DFT results

Compound, Symmetry, Method, Volume [Å³/atom]
SrCaMn2O6, P21/m, r2SCAN+U, 10.7